Simulation summary

BLYP gives the (001) surface plane of monoclinic Ag6Pd2Mg (space group C2/m) (12.0 Å film) a N(E) within ~0.2 eV of EF of 0.283 states/eV per atom.
optB86b-vdW predicts that the (11-20) surface of IrSb (space group P63/mmc) (12.0 Å film) has a N(E) within ~0.2 eV of EF of 0.435 states/eV per atom.